Computed values

* ilmenite-type MnNiO₃, neutral missing Ni atom, periodic cell with 40 atoms: GGA-PBEsol average outward breathing displacement of the defect's nearest neighbours 0.069 Å, greatest distance moved by any host atom 0.117 Å